First-principles data

According to DFT (r2SCAN), LaY3N4 [P2/c] has a bulk modulus B_0 of 157 GPa.